{"compound": "TaMoSe₄", "system": "two-dimensional structure", "method": "RPBE", "computed band gap [eV]": 0.00}
{"compound": "Be₄CuAl", "space_group": "F4̄3m", "method": "vdW-DF2", "computed band gap [eV]": 0.00}
{"compound": "IrAgCuIn", "space_group": "Pmmm", "method": "AM05", "computed band gap [eV]": 0.00}
{"compound": "ordered Sn₀.₅Si₀.₅C", "space_group": "P6₃mc", "system": "(0001)-plane biaxial strain: -1.6%", "method": "GW (G0W0@PBE)", "computed band gap [eV]": 1.56}
{"compound": "GeSiN₂O", "space_group": "P2₁", "method": "DFT-PBE", "computed band gap [eV]": 3.64}
{"compound": "TaW2CN2", "space_group": "P3m1", "system": "at 2 GPa", "method": "DFT-PBEsol", "computed band gap [eV]": 0.00}
{"compound": "ordered In₁.₅Al₀.₅O₃", "space_group": "R3", "method": "DFT-PBEsol", "computed band gap [eV]": 1.76}
{"compound": "TiTaN₂", "space_group": "P3̄m1", "system": "at a pressure of 15 GPa", "method": "LAK", "computed band gap [eV]": 0.00}